Q: What does r2SCAN give for InNa₃O₈P₂ [C2/m, monoclinic]?
A: The 1D RMS atomic displacement (In, 0 K) is 3.4 pm and the 1D RMS atomic displacement (In, 300 K) is 7.1 pm.

Q: What does HSE06 with spin–orbit coupling give for holes in zinc blende cadmium oxide?
A: The Seebeck coefficient S at T = 600 K and doping concentration 1e+18 cm⁻³ is 755 μV K⁻¹, the Seebeck coefficient S at T = 600 K and doping concentration 1e+19 cm⁻³ is 557 μV K⁻¹, the Seebeck coefficient S at T = 600 K and doping concentration 1e+20 cm⁻³ is 360 μV K⁻¹ and the Seebeck coefficient S at T = 600 K and doping concentration 1e+21 cm⁻³ is 173 μV K⁻¹.